Computed values

Compound  Symmetry  Case  Method  Remark  Result
tetragonal N5Ta4  I4/m, No. 87  In incorporated on the N sublattice (InN), most stable of the symmetry-inequivalent sites  RPBE on r2SCAN geometries  not checked against measurements  In impurity formation energy, referenced to bulk In and N2 5.83 eV
glassy GeSe2  -  one He atom, most stable location in one simulation box, center-to-nearest-atom distance in undisturbed glass: 3.69 Å, shortest contact: He···Se 3.70 Å  r2SCAN on r2SCAN+rVV10 geometries  not checked against measurements; a learned potential made the glass  dissolution energy (referenced to the free gas, negative if favorable) 0.00 eV
hexagonal HfB2 (hafnium diboride)  P6/mmm, No. 191  Na incorporated on the Hf sublattice (NaHf), element-rich limits at μ_i = μ_i(pure element) or where a vacancy formation energy reaches zero, other compounds neglected  PBEsol on r2SCAN geometries  not checked against measurements; may not be converged with the cell's size  solution energy of Na under Hf-rich conditions, relative to bulk Na 4.31 eV; solution energy of Na under B-rich conditions, relative to bulk Na 1.08 eV
trigonal W2C (ditungsten carbide)  P-31m, No. 162  Cl trapped at a vacancy of W, Cl at W vacancy, 3 W and 5 C neighbours, host C displaced off lattice sites, vacancy formation included, Cl from HCl releasing H2, elemental W reference  r²SCAN  not checked against measurements  E_sol (no ZPE) 3.82 eV; heat of solution with zero-point correction 3.83 eV
cubic AlOs  Pm-3m, No. 221  Ta incorporated on the Al sublattice (TaAl), element-rich limits at μ_i = μ_i(pure element) or where a vacancy formation energy reaches zero, other compounds neglected  RPBE on r2SCAN geometries  not checked against measurements  solution energy of Ta under Os-rich conditions, relative to bulk Ta -1.39 eV; solution energy of Ta under Al-rich conditions, relative to bulk Ta -0.67 eV
Nb4N3  I4/mmm  Pt on Nb's site, the lowest of the inequivalent sites  PBEsol on r2SCAN geometries  not checked against measurements  solution energy of Pt relative to bulk Pt and bulk Nb 3.30 eV
orthorhombic RhSi (rhodium silicide)  Pnma, No. 62  Ag at an interstitial site (Ag_i)  optB86b-vdW on r2SCAN geometries  not checked against measurements; it pushes an atom of Rh off its site  heat of solution of Ag from bulk silver 3.82 eV
orthorhombic Ni2Si (dinickel silicide)  Pnma, No. 62  Ge incorporated on the Ni sublattice (GeNi), most stable of the symmetry-inequivalent sites  r²SCAN  not checked against measurements  solution energy of Ge relative to bulk Ge and bulk Ni 2.63 eV
excess Sn atom in non-crystalline LaAlO3  -  net charge +4, Fermi energy at midgap, cell average over ground-state sites  r²SCAN  not checked against measurements; a learned potential made the glass  insertion energy relative to bulk Sn 1.80 eV; formation energy with μ_Sn set to the energy of an isolated Sn atom -1.33 eV
amorphous SiBCN with 8 at.% H (Si28B24N54C8H10 model)  -  one Xe atom, most stable location in one simulation box, center-to-nearest-atom distance in undisturbed glass: 2.94 Å, shortest contact: Xe···H 2.95 Å  PBE0-D3(BJ) on r2SCAN+rVV10 geometries  not checked against measurements; the glass is a bond-switching model  dissolution energy (referenced to the free gas, negative if favorable) -0.59 eV
Ti3SiC2  P63/mmc  Bi on Si's site  RPBE on r2SCAN geometries  not checked against measurements  solution energy of Bi relative to bulk Bi and bulk Si 1.33 eV
amorphous SnO2  -  one Ne atom, at one cell's lowest site, centred 2.38 Å from the nearest atom of the undisturbed glass, closest contact Ne to O 2.49 Å  r2SCAN+rVV10  not checked against measurements; a learned potential made the glass  dissolution energy (referenced to the free gas, negative if favorable) 0.15 eV; zero-point energy correction to the solution energy 0.03 eV
cubic RuSi (ruthenium monosilicide)  Pm-3m, No. 221  Ti incorporated on the Ru sublattice (TiRu)  RPBE on r2SCAN geometries  not checked against measurements  solution energy of Ti relative to bulk Ti and bulk Ru 1.24 eV
WC  P-6m2  Bi on W's site  optB86b-vdW on r2SCAN geometries  not checked against measurements  solution energy of Bi relative to bulk Bi and bulk W 8.20 eV
glassy MgAl2O4  -  one H2O molecule, most stable location in one simulation box, center-to-nearest-atom distance in undisturbed glass: 2.03 Å, shortest contact: H···O 1.47 Å  PBE0-D3(BJ) on r2SCAN+rVV10 geometries  not checked against measurements; a learned potential made the glass; bonds of the glass change; for the intact gas, which may also react with the glass  dissolution energy (referenced to the free gas, negative if favorable) -0.62 eV
tetragonal IrO2 (iridium oxide)  P4_2/mnm, No. 136  Ta incorporated on the Ir sublattice (TaIr), element-rich limits at μ_i = μ_i(pure element) or where a vacancy formation energy reaches zero, other compounds neglected  r²SCAN  not checked against measurements  solution energy of Ta under Ir-rich conditions, relative to bulk Ta -6.34 eV; solution energy of Ta under O-rich conditions, relative to bulk Ta -9.19 eV
cubic NbC (niobium carbide)  Fm-3m, No. 225  Cr at an interstitial site (Cr_i)  PBEsol on r2SCAN geometries  not checked against measurements; the ideal crystal is unstable in this method  heat of solution of Cr from bulk chromium 5.89 eV
interstitial Mn solute atom in hydrogenated amorphous silicon carbonitride SiCN:H (39% H)  -  net charge 0, mean of per-cell minimum-energy sites  r2SCAN+rVV10 on r2SCAN geometries  not checked against measurements; the glass is a bond-switching model; the glass settled further in some cells  insertion energy relative to bulk Mn 0.94 eV; formation energy with μ_Mn set to the energy of an isolated Mn atom -2.51 eV
Ru2Al3  I4/mmm  In on Al's site, the lowest of the inequivalent sites  optB86b-vdW on r2SCAN geometries  not checked against measurements  solution energy of In relative to bulk In and bulk Al 1.65 eV
cubic PtAl2 (platinum dialuminide)  Fm-3m, No. 225  La incorporated on the Al sublattice (LaAl)  optB86b-vdW on r2SCAN geometries  not checked against measurements; may not be converged with the cell's size  solution energy of La relative to bulk La and bulk Al 1.41 eV
cubic RuAl (ruthenium aluminide)  Pm-3m, No. 221  Re incorporated on the Ru sublattice (ReRu)  RPBE on r2SCAN geometries  not checked against measurements  solution energy of Re relative to bulk Re and bulk Ru 1.22 eV
cubic Mo3Si (trimolybdenum silicide)  Pm-3n, No. 223  W incorporated on the Mo sublattice (WMo)  r²SCAN  not checked against measurements  solution energy of W relative to bulk W and bulk Mo 0.36 eV
cubic NiSi2 (nickel disilicide)  Fm-3m, No. 225  Sc incorporated on the Ni sublattice (ScNi), element-rich limits at μ_i = μ_i(pure element) or where a vacancy formation energy reaches zero, other compounds neglected  RPBE on r2SCAN geometries  not checked against measurements  solution energy of Sc under Ni-rich conditions, relative to bulk Sc 2.89 eV; solution energy of Sc under Si-rich conditions, relative to bulk Sc 1.95 eV
an extra Ni atom in amorphous ZrSiO4  -  charge +3, Fermi level at mid-gap, mean over cells' lowest sites  DD-PBE0 on r2SCAN geometries  not checked against measurements; a learned potential made the glass; charge or spin leaves the guest in some cells; an electronic state is unsure; this method may prefer other sites  formation energy with μ_Ni set to the energy of an isolated Ni atom -2.01 eV
HfN  Fm-3m  Sc on Hf's site, rich limits set by the pure elements or spontaneous vacancies, ignoring other compounds  RPBE on r2SCAN geometries  not checked against measurements  solution energy of Sc under Hf-rich conditions, relative to bulk Sc -1.30 eV; solution energy of Sc under N-rich conditions, relative to bulk Sc -2.07 eV
cubic Pd (palladium)  Fm-3m, No. 225  He at an interstitial site (He_i), most favorable site, He coordination: 6 Pd, reference state: He(g)  r²SCAN  not checked against measurements; run without spin, though r2SCAN would give the crystal moments  E_sol (no ZPE) 3.68 eV; heat of solution with zero-point correction 3.77 eV
excess Ru atom in non-crystalline SrTiO3  -  net charge +4, Fermi energy at midgap, cell average over ground-state sites  r2SCAN+rVV10 on r2SCAN geometries  not checked against measurements; a learned potential made the glass  insertion energy relative to bulk Ru 2.66 eV; formation energy with μ_Ru set to the energy of an isolated Ru atom -4.01 eV
TiSi2  Fddd  interstitial Be  PBEsol on r2SCAN geometries  not checked against measurements  heat of solution of Be from bulk beryllium 0.99 eV
Ta4N3  I4/mmm  Pd on Ta's site, vacancy-ordered rock-salt structure, the lowest of the inequivalent sites  RPBE on r2SCAN geometries  not checked against measurements  solution energy of Pd relative to bulk Pd and bulk Ta 1.57 eV
glassy La2Si2O7  -  one H2 molecule, most stable location in one simulation box, center-to-nearest-atom distance in undisturbed glass: 2.39 Å, shortest contact: H···O 2.21 Å  PBE0-D3(BJ) on r2SCAN+rVV10 geometries  not checked against measurements; a learned potential made the glass  dissolution energy (referenced to the free gas, negative if favorable) 0.01 eV
an extra Y atom in hydrogenated amorphous silicon carbonitride (SiCN:H) with 21% H  -  charge 0, mean over cells' lowest sites  r²SCAN  not checked against measurements; the glass is a bond-switching model; the guest binds to a flaw of the glass in some cells; the glass settled further in some cells  insertion energy relative to bulk Y -1.67 eV; formation energy with μ_Y set to the energy of an isolated Y atom -5.78 eV
an extra La atom in hydrogenated amorphous silicon carbonitride (SiCN:H) with 21% H  -  charge 0, mean over cells' lowest sites  r²SCAN  not checked against measurements; the glass is a bond-switching model; the guest binds to a flaw of the glass in some cells; the glass settled further in some cells  insertion energy relative to bulk La -3.34 eV; formation energy with μ_La set to the energy of an isolated La atom -7.27 eV